Simulation summary

r2SCAN0 predicts that As_N (site 1 of 4) in Ga₂In₅N₇ (I4̄m2) (dopant: As, 7.14%) has a computed widest gap near the Fermi level of 1.022 eV and a computed gap between filled and empty levels of 1.022 eV.

DFT-HSE06 gives Si_P in CrLaO₈P₂ (P3̄) (1/6 substitution) a computed widest gap near the Fermi level of 4.322 eV, a computed gap between filled and empty levels of 0.497 eV, a net spin moment of the cell of 8 μB and a largest spin moment on one atom of 2.355 μB.

HSEsol gives Br substituting for Cl (site 2 of 2) in Ti2HgCl4 (C2/m) (6.25% Br) (remark: doubtful: the cells may differ in a second way, such as a distortion that only some of them made, so their differences needn't come from the stated change) a computed widest gap near the Fermi level of 0.884 eV and a computed gap between filled and empty levels of 0.884 eV.

TASK predicts that ordered Ga₀.₇₅Al₀.₂₅As₀.₅Sb₀.₅ (Cmm2) has a computed widest gap near the Fermi level of 0.876 eV and a computed gap between filled and empty levels of 0.876 eV.

DFT-HSE06 gives Te_P (site 4 of 6) in In₇P₆Sb (P1) (1/12 substitution) a computed widest gap near the Fermi level of 0.603 eV and a computed gap between filled and empty levels of 0.000 eV.

DD-RSH-CAM gives Zr_Ti (site 2 of 3) in O₉Pb₂SrTi₃ (Pm) (1/6 substitution) a computed widest gap near the Fermi level of 4.276 eV and a computed gap between filled and empty levels of 4.276 eV.

DFT (LDA) gives Zn_Mg[0] (next to 1 S and 3 Te) in Mg₂STe₆Zn₅ (R3m) (42-atom simulation cell) a computed widest gap near the Fermi level of 0.394 eV and a computed gap between filled and empty levels of 0.394 eV.

DD-RSH-CAM gives Hf substituting for Y in β-Y2Si2O7 (C2/m) (1 in 6) a computed widest gap near the Fermi level of 6.066 eV, a computed gap between filled and empty levels of 2.413 eV and a net spin moment of the cell of 1 μB.

HISS gives Co₂Ge₃O₈ (C2/m) a computed widest gap near the Fermi level of 5.122 eV, a computed gap between filled and empty levels of 5.122 eV and a largest spin moment on one atom of 2.676 μB.

DFT-HSE06 predicts that a freestanding sheet of S₃SeSnTi has a computed widest gap near the Fermi level of 1.216 eV and a computed gap between filled and empty levels of 1.216 eV.

DFT-HSE06 gives Al₂CuLiSe₄ (I4̄2m) a computed widest gap near the Fermi level of 2.567 eV and a computed gap between filled and empty levels of 2.567 eV.

DFT-HSE06 predicts that Vac_F[0] (10-fold site) in F₆Pb₂Sr (Immm) (36-atom simulation cell) has a computed widest gap near the Fermi level of 3.784 eV, a computed gap between filled and empty levels of 1.258 eV, a net spin moment of the cell of 1 μB and a largest spin moment on one atom of 0.097 μB.